Calculated properties

* low-density non-crystalline InGaZnO4 (mass density 4.75 g/cm³), O atom (bonded to 2 In and 1 Zn; 2.64 Å from the defect) at interstitial H (charge -1; as H on metal; nearest metals In at 1.9 Å, In at 2.1 Å, In at 2.8 Å, In at 2.8 Å and Zn at 2.9 Å): HSE06 on r2SCAN geometries (remark: such values missed their lab check; a learned potential made the glass; the structure isn't a minimum in HSE06; usually not the lowest form at this charge) oxygen-17 quadrupolar coupling C_Q 4.81 MHz